Crystal  System  Functional  Remark  Isotropic Zr-91 hyperfine coupling constant of the atom with the largest spin density, charge state +1 [MHz]
an O vacancy near the interface of amorphous ZrO2 on amorphous Al2O3  0.1 Å into the amorphous Al2O3 from interface 1, at a site bonded to 2 Al + 1 Zr  DFT-HSE06  one site in one model; this method missed its lab check  -186.5